Ga₅Co₄Rh in P4/mmm, +0.5% uniaxial strain along [001]; SevenNet-l3i5 (machine-learned potential); volume: 12.4 Å³ per atom
WPtNi4Si6 in P4mm; GGA-PBEsol; density: 8.751 g/cm^3; average nearest-neighbor distance: 2.359 Å; lattice constant a: 3.178 Å; lattice constant c: 14.69 Å; avg. NN distance at the W site (6 neighbors): 2.511 Å
MgCd3Se3Te in P3m1; HLE16; orientationally averaged electronic relative permittivity εr,∞: 4.921; polarization-averaged long-wavelength refractive index: 2.218
Sn₄AgAuPd₂ in P3̄m1, +1.5% uniaxial strain along [0001]; r²SCAN; average transverse strain: -0.503 %
Al₂Ag₃Sr in P6/mmm, +3% uniaxial strain along [0001]; HSE; calculated energy band gap: 0.00 eV
ZnSe in P6₃mc; GW (G0W0@PBE); calculated energy band gap: 2.23 eV [observed: ZnSe (F-43m): band gap = 2.6 eV (0 K)]
Ca2OPo in P4/nmm; GGA-PBEsol; calculated energy band gap: 1.59 eV
Cd₃Hg₂S₃Se₂ in R3m; r²SCAN; enthalpy of formation: -0.54 eV per atom